DFT results

When an O atom (of a hydroxyl; neighbours Ga at 1.98 Å (which has 4 O), In at 2.32 Å (5 O); H at 0.962 Å; 0.96 Å from the defect) at interstitial H (charge -1; as a hydroxyl; nearest metals Ga at 2.6 Å, In at 2.9 Å, In at 3.0 Å, Ga at 3.8 Å and Zn at 3.8 Å) in InGaZnO₄ (amorphous, low density, 4.75 g/cm³) is calculated with DFT (r2SCAN) (remark: not checked against measurements; a learned potential made the glass; metals trap two of the electrons, and in HSE06 such forms are almost never as stable as charge +1; without the cell's charged background, about 0.2 eV higher per unit of positive charge; with the core hole its sign may differ), the O 1s binding energy shift without final-state effects, relative to the O average in the defect-free film is -0.10 eV and the O 1s binding energy shift without final-state effects, relative to the same atom in the absence of the defect is -0.36 eV.